First-principles data

1. ferroelectric orthorhombic hafnium oxide, hafnium-site tantalum next to hafnium-site zirconium, charge -1, spin 1, about C1 symmetry, nucleus: O with 1 Hf at 2.01 Å, 1 Zr at 2.08 Å and 1 Ta at 2.16 Å, 2.16 Å from the atom with the most spin: DFT-HSE06 (remark: the electron may be partly the host's own) isotropic ¹⁷O hyperfine coupling a 1.47 MHz, axial ¹⁷O hyperfine coupling b (A∥ = a + 2b) 1.43 MHz, quadrupole coupling eQVzz/h of ¹⁷O 1.87 MHz, field-gradient asymmetry η 0.39, net spin on the atom (in its Voronoi cell) 0.071 electrons, net s spin on the atom (in its PAW sphere) -0.001 electrons